| formula | space group | system | functional | result |
|---|---|---|---|---|
| trigonal ZrNb3Al2C2 | P3m1 | - | PBEsol | cell volume per atom 14.9 A^3/atom |
| orthorhombic SrAgBi | Pnma | (010) surface, 9.9 Å thick film | r2SCAN | ionization potential (IP) 3.48 eV |
| monoclinic Ga6PAs5 | C2 | (100) surface, 17.9 Å thick film | PBEsol | ionization potential (IP) 4.95 eV |
| beta-diniobium carbide | - | (11-20) surface, 5.4 Å thick film | r2SCAN | work function φ 3.33 eV |
| tetragonal In3Ga2As2Sb3 | I-4m2 | (100) surface, 6.6 Å thick film | HISS | ionization potential (IP) 4.96 eV |
| Cd2ZnS2Te | P3m1 | - | PBEsol | enthalpy of formation -0.56 eV atom⁻¹ |
| trigonal PdNi3In6 | P3m1 | neutral In vacancy (V_In) (site 4 of 6), supercell size: 30 atoms, reference: pure elements | MACE-MPA-0 (machine-learned potential) | defect formation enthalpy ΔH_f 1.01 eV |
| orthorhombic Y4AlZn5 | Amm2 | - | PET-MAD-S 1.6 (machine-learned potential) | cell volume per atom 21.5 A^3/atom |
| monoclinic CdZn7S7Se | Pm | neutral interstitial Cd (Cd_i), supercell size: 32 atoms, reference: pure elements | r2SCAN | defect formation enthalpy ΔH_f 3.63 eV |
| trigonal AuCuInSn3 | P3m1 | neutral Au vacancy (V_Au) (next to 1 Au, 1 Cu and 6 Sn), simulation box of 36 atoms | r2SCAN | near-Fermi-level density of states (DOS, window half-width ≈ 0.4 eV) 0.373 states/eV per atom |
| triclinic Hf5ZrSe8 | P1 | - | r2SCAN | near-Fermi-level density of states (DOS, window half-width ≈ 0.4 eV) 0.445 states/eV per atom; formation energy referenced to the C2/m phases of Zr3Se4 and Hf3Se4 -3.510 meV atom⁻¹ |
| orthorhombic Ag2ZnSiS4 | Pmn21 | (110) surface, 10.0 Å thick film | HSE06 | mean nearest-neighbour (NN) spacing 2.244 Å; distance between the top and bottom atomic planes of the slab 9.059 Å; separation of the closest pair of atoms 2.081 Å |
| monoclinic Cu2HgSnSeTe3 | Cm | S-for-Se substitution (S_Se), site fraction 1/4 | HSE06 | near-Fermi-level density of states (DOS, window half-width ≈ 0.4 eV) 0.037 states/eV per atom |
| Pd2GeO6 | C2/m | sheet, 2 layers | PBEsol | electron effective mass 1.21 mₑ |
| monoclinic Na2Li2V4SeS7 | Cm | - | r2SCAN | electron effective mass 0.86 mₑ |
| orthorhombic Fe5CoPd2Pt2 | Pmm2 | - | r2SCAN | cell volume per atom 13.4 A^3/atom |